{"compound": "LaPdPb", "space_group": "P-62m", "system": "crystal structure from r2SCAN", "method": "LAK + Boltzmann transport with a constant mean free path", "remark": "not checked against measurements", "orbital contribution to the transverse MR ratio (3-axis avg., B·λ = 100 T·nm) [%]": 0.94, "orbital contribution to the transverse MR ratio (3-axis avg., B·λ = 1000 T·nm) [%]": 49, "ordinary (orbital) longitudinal magnetoresistance averaged over three axes at a field–mean-free-path product of 100 T nm [%]": 0.14, "ordinary (orbital) longitudinal magnetoresistance averaged over three axes at a field–mean-free-path product of 1000 T nm [%]": 3.0}
{"compound": "Sc4BCl6", "space_group": "Pbam", "system": "crystal structure from r2SCAN, cell edges c, a, b in order of increasing length", "method": "LAK + Boltzmann transport with a constant mean free path", "remark": "not checked against measurements", "orbital contribution to the transverse MR ratio (3-axis avg., B·λ = 100 T·nm) [%]": 0.28, "orbital contribution to the transverse MR ratio (3-axis avg., B·λ = 1000 T·nm) [%]": 19, "ordinary (orbital) longitudinal magnetoresistance averaged over three axes at a field–mean-free-path product of 100 T nm [%]": 0.12, "ordinary (orbital) longitudinal magnetoresistance averaged over three axes at a field–mean-free-path product of 1000 T nm [%]": 4.0}